Calculated properties

[rev-vdW-DF2//r2SCAN+rVV10] clean rutile TiO2(110) surface, reaction Ti(OCH3)3* + CH3OH(g) → Ti(OCH3)4* + H* (on O) at a top Ti atom (originally bonded to 5 O), 1.15 nm² cell (remark: not checked against measurements; a state may be metastable; sensitive to the slab's thickness): reaction energy for uptake of the ligand = -0.67 eV
[r2SCAN+rVV10] Pca2₁ ZrO2 with 3.12% Mg on cation sites, compensated by vacancies on 1.56% of O sites, stress-free, one quasi-random Zr31MgO63 cell, single domain, axis 1 the long one and 3 along the polarization as counted from fluorite (remark: not checked against measurements): piezoelectric stress coefficient e33 = -1.47 C/m², piezoelectric stress coefficient e31 = -1.49 C/m², piezoelectric stress coefficient e32 = -1.84 C/m², piezoelectric stress coefficient e15 = -0.24 C/m², piezoelectric stress coefficient e24 = 0.71 C/m²
[r2SCAN+rVV10] amorphous HfOF2 model, ligand transfer F* + AlCl(CH3)2 → CH3* + AlFCl(CH3), which hands CH3 to a top Hf atom (originally bonded to 6 F), 1.39 nm² cell (remark: one site of one small amorphous model): carbon-hafnium distance in the transition-state geometry, for the bond that forms = 2.28 Å, aluminum-fluorine distance in the transition-state geometry, for the bond that forms = 1.76 Å, Al-C separation at the saddle point (bond broken in the reaction) = 2.28 Å, F-Hf separation at the saddle point (bond broken in the reaction) = 2.12 Å, lower bound on the imaginary-mode wavenumber of the transition state = 69 1/cm
[HSE06-D3(BJ)//r2SCAN+rVV10] hydroxylated β-Ga2O3(010), with 5.8 terminal OH and 5.8 bridging OH per nm², reaction O-H* + SiMe3(NMe2) → O-SiMe3* + HNMe2 (first ligand exchange), 1.37 nm² cell (remark: not checked against measurements): precursor-state adsorption energy before reaction (negative = bound) = -0.97 eV, reaction energy from separated reactants to separated products = -1.03 eV